{"formula": "PbCrO₄", "sg": "No. 65", "xc": "PBEsol", "mean density of states in a window of roughly ±0.4 eV centred on E_F [states/eV per atom]": 0.373, "spin polarization near the Fermi level [%]": 94.75, "maximum site-projected spin moment [μ_B]": 1.991}